GGA-PBEsol gives triclinic ordered KAu2As0.5P0.5 [P1, no. 1] an electron effective mass of 0.37 m₀.